Within r2SCAN+rVV10, the etch step (*Si)2SiCl2 + H(g) → (*Si)SiHCl2 + *Si• (H• breaking the Si-Si back bond; once the site has reacted with 1 Cl2) on Si0.5Ge0.5(100)-(2×1):Cl (one Cl per dimer atom) (at a site with one Si that starts bonded to Cl at 2.04, Cl at 2.06, Si at 2.33 and Si at 2.33 Å, whose 2.33 Å bond breaks, 1.22 nm² cell) (remark: includes the strain of a crowded layer; its k-points omit Γ, so the gap may be too wide; one random arrangement of the alloy) is found to have a computed band gap of the thin slab before the reaction step, including surface states of 1.42 eV and a computed band gap Eg of the thin slab after reaction (surface states included, any gas-phase product removed) of 0.94 eV.

Within HSE06-D3(BJ)//r2SCAN+rVV10, the reaction O-AlMeCl* + N2H4 → O-AlCl(NHNH2)* + CH4 (co-reactant's ligand exchange; following O-H* + AlMe2Cl → O-AlMeCl* + CH4; the grafted Al is bonded to one O and one OH of the surface) on (101) surface of α-cristobalite SiO2 with 4.9 Q³ silanols per nm² (1.63 nm² cell) is found to have a computed thin-slab band gap including surface states before the reaction of 6.39 eV, an E_HOMO (slab, vs. vacuum, before reaction) of -7.99 eV, a position of the initial slab's lowest empty electronic state relative to E_vac of -1.60 eV, a computed thin-slab Eg at the TS including surface states of 6.39 eV, a computed thin-slab Eg including surface states after reaction and desorption of any gaseous byproduct of 5.43 eV and a top of the slab's occupied states referenced to vacuum after the step once any gaseous product has left of -7.09 eV.

The etch step (*N)2(*NH)SiH + HF(g) + HF(g) → (*N)(*NH)SiHF + *NH + HF(g) (HF breaking the Si-N back bond (to *N), with a second HF as the proton's relay) on β-Si3N4(0001) at 6.0 Si-H/nm² plus 6.0 NH/nm² (1.50 nm² cell) was studied in r2SCAN+rVV10, where its computed band gap of the thin slab before the reaction step, including surface states equals 4.52 eV and its computed band gap Eg of the thin slab after reaction (surface states included, any gas-phase product removed) equals 4.56 eV.

The reaction O-H* + Si2Cl6 → O-Si(SiCl3)Cl2* + HCl (first ligand exchange; SiCl3 = trichlorosilyl) on hydroxylated m-ZrO2(-111) with 2.3 terminal OH, 2.3 bridging OH and 2.3 H2O per nm² (1.33 nm² cell) was studied in HSE06-D3(BJ)//r2SCAN+rVV10 (remark: other bonds change too; the saddle covers only a later part of the step), where its computed thin-slab Eg at the TS including surface states equals 5.55 eV.

The reaction PH3(g) + Cl* → PH2* + HCl(g) (exchange with a surface group; the two bonds swap partners) at a surface Si atom on chlorine-covered (111) surface of silicon (1.15 nm² cell) was studied in HSE06-D3(BJ)//r2SCAN+rVV10 (remark: its k-points omit Γ, so the gap may be too wide), where its computed thin-slab band gap including surface states before the reaction equals 1.61 eV, its E_HOMO (slab, vs. vacuum, before reaction) equals -6.34 eV, its position of the initial slab's lowest empty electronic state relative to E_vac equals -4.73 eV, its computed thin-slab Eg including surface states after reaction and desorption of any gaseous byproduct equals 1.62 eV, its top of the slab's occupied states referenced to vacuum after the step once any gaseous product has left equals -6.17 eV and its slab ε_LUMO referenced to the vacuum level (after the step, any evolved gas removed) equals -4.55 eV.

The etch step ClF3(g) → ClF2 (near the surface, with no covalent bond to it) + F (on 1 Se), where the ClF2 is held as an anion (ClF3 breaking its Cl-F bond) on monolayer WSe2 (1.51 nm² cell) was studied in HSE06-D3(BJ)//r2SCAN+rVV10 (remark: its electronic state is in doubt; its k-points omit Γ, so the gap may be too wide), where its computed Eg of the thin slab at the TS, surface states included equals 0.55 eV.

Within HSE06-D3(BJ)//r2SCAN+rVV10, the reaction O-H* + SiMe4 → O-SiMe3* + CH4 (first ligand exchange) on hydroxylated Al2O3(0001) of the α phase, with 15.3 bridging OH groups per nm² (1.37 nm² cell) is found to have a computed thin-slab band gap including surface states before the reaction of 5.65 eV, an E_HOMO (slab, vs. vacuum, before reaction) of -6.32 eV, a position of the initial slab's lowest empty electronic state relative to E_vac of -0.67 eV, a computed thin-slab Eg including surface states after reaction and desorption of any gaseous byproduct of 4.63 eV, a top of the slab's occupied states referenced to vacuum after the step once any gaseous product has left of -5.34 eV and a slab ε_LUMO referenced to the vacuum level (after the step, any evolved gas removed) of -0.71 eV.

Within HSE06-D3(BJ)//r2SCAN+rVV10, the reaction O-H* + (O)2SiCl2* → (O)3SiCl* + HCl (later ligand exchange; following O-H* + SiCl4 → O-SiCl3* + HCl and then O-H* + O-SiCl3* → (O)2SiCl2* + HCl; the grafted Si is bonded to three O of the surface) on monoclinic HfO2(001) hydroxylated to 7.6 bridging OH/nm² (1.06 nm² cell) (remark: the saddle covers only part of the step; the saddle may be that of another motion) is found to have a computed thin-slab Eg at the TS including surface states of 4.66 eV.

Within HSE06-D3(BJ)//r2SCAN+rVV10, the etch step HF(g) → F (on 1 In) + H (on 1 As) (HF splitting its H-F bond, starting over In and As) on clean InAs(110) (1.57 nm² cell) (remark: its k-points omit Γ, so the gap may be too wide) is found to have a computed band gap of the thin slab before the reaction step, including surface states of 1.99 eV, a HOMO level of the slab before the etch step (E_vac = 0) of -5.53 eV, a lowest unoccupied orbital energy of the initial slab on the absolute vacuum scale of -3.55 eV, a computed Eg of the thin slab at the TS, surface states included of 1.98 eV and a computed energy gap Eg of the thin slab with its surface states after reaction, before product desorption of 1.99 eV.

Within HSE06-D3(BJ)//r2SCAN+rVV10, the etch step *AlF2 + *N + HF(g) + H2O(g) → *AlF2-F + *N-H + H2O(g) (HF splitting its H-F bond over AlF2 and N, with H2O as the proton's relay) on AlN(0001) slab at 75 % F coverage, counted per top-layer Al (1.00 nm² cell) (remark: one edge is a state of the slab's back; the polar slab has an unscreened field) is found to have a computed band gap of the thin slab before the reaction step, including surface states of 3.95 eV, a HOMO level of the slab before the etch step (E_vac = 0) of -9.03 eV and a lowest unoccupied orbital energy of the initial slab on the absolute vacuum scale of -5.08 eV.

Within HSE06-D3(BJ)//r2SCAN+rVV10, a neutral Ga atom on Si's site in hydrogen-terminated Si(001)-2×1 surface with an in-plane strain of −3.0% (2.22 nm² cell) (remark: its electronic state is in doubt; its k-points omit Γ, so the gap may be too wide) is found to have a computed gap of the thin slab with its surface states (with Ga in the third atomic layer (between the dimer rows)) of 0.29 eV, a highest occupied level of the slab (with Ga in the third atomic layer (between the dimer rows), relative to vacuum) of -5.14 eV, a lowest unoccupied level of the slab (with Ga in the third atomic layer (between the dimer rows), relative to vacuum) of -4.85 eV, a computed gap of the thin slab with its surface states (with Ga in the third atomic layer (under a dimer row)) of 0.32 eV, a highest occupied level of the slab (with Ga in the third atomic layer (under a dimer row), relative to vacuum) of -5.20 eV and a lowest unoccupied level of the slab (with Ga in the third atomic layer (under a dimer row), relative to vacuum) of -4.88 eV.

The etch step (*Ge)2(*GeH)Ge• + SF4(g) → (*Ge)2(*GeH)GeF + SF3(g) (the dangling bond taking F from SF4) on Ge(100)-(2×1), with one H on each dimer atom (1.28 nm² cell) was studied in HSE06-D3(BJ)//r2SCAN+rVV10 (remark: its k-points omit Γ, so the gap may be too wide), where its computed band gap of the thin slab before the reaction step, including surface states equals 1.09 eV, its HOMO level of the slab before the etch step (E_vac = 0) equals -5.11 eV, its lowest unoccupied orbital energy of the initial slab on the absolute vacuum scale equals -4.02 eV and its computed Eg of the thin slab at the TS, surface states included equals 1.09 eV.

Within HSE06-D3(BJ)//r2SCAN+rVV10, the etch step *Sn + *OH + HF(g) + HF(g) → *Sn-F + HF(g) + H2O(g) (HF turning OH into H2O, with a second HF as the proton's relay) on hydroxylated rutile SnO2(110), with 4.7 terminal OH and 4.7 bridging OH per nm² (1.29 nm² cell) (remark: sensitive to the slab's thickness) is found to have a computed band gap of the thin slab before the reaction step, including surface states of 3.36 eV, a HOMO level of the slab before the etch step (E_vac = 0) of -8.41 eV, a lowest unoccupied orbital energy of the initial slab on the absolute vacuum scale of -5.05 eV, a computed Eg of the thin slab at the TS, surface states included of 3.34 eV, a computed band gap Eg of the thin slab after reaction (surface states included, any gas-phase product removed) of 3.33 eV and a position of the slab's highest occupied electronic level after the step and loss of any gaseous product (vacuum level set to zero) of -8.59 eV.